Simulation summary

With DFT-LDA, we obtain for W3FeB8 (P3m1, No. 156) (remark: doubtful: it includes the strain energy of another functional's geometry) a ΔH_f of -0.35 eV per atom.
Calculations on CrMnPGe (P3m1) with DFT (PBEsol) (remark: not the ground state) yield a ΔH_f of -0.34 eV per atom.
Calculations on HfW3Ge2Si6 (Cm, No. 8) with DFT (PBE) (remark: doubtful: it includes the strain energy of another functional's geometry) yield a ΔH_f of -0.23 eV per atom.
Calculations on MoTaC2 (P-3m1) with LAK yield a ΔH_f of -0.06 eV per atom.
Calculations on WTeReSe9 (P3m1) with DFT (PBE) (remark: doubtful: it includes the strain energy of another functional's geometry) yield a ΔH_f of 0.17 eV per atom.
Calculations on FeNiHg4 (P6_222, No. 180) with DFT (PBE) yield a ΔH_f of 0.26 eV per atom.
Calculations on InSc2N3 (P-3m1, No. 164) with MACE-MPA-0 (machine-learned potential) yield a ΔH_f of -1.19 eV per atom.
Calculations on Sr2ZrTiO6 (Pmm2, No. 25) with DFT (PBEsol) yield a ΔH_f of -3.31 eV per atom.
Calculations on PbTiCSe (P3m1) with PET-OMAD-S (machine-learned potential) (remark: doubtful: it includes the strain energy of another functional's geometry) yield a ΔH_f of 0.07 eV per atom.
With DFT (PBEsol), we obtain for RuCoNiSi6 (P3m1) a ΔH_f of -0.46 eV per atom.
With DFT (PBEsol), we obtain for Ba2PbMoO6 (P4/mmm, No. 123) (remark: doubtful: it includes the strain energy of another functional's geometry) a ΔH_f of -2.09 eV per atom.
Calculations on Cr2AlB2 (Cmmm) with AM05 (remark: doubtful: it includes the strain energy of another functional's geometry) yield a ΔH_f of -0.51 eV per atom.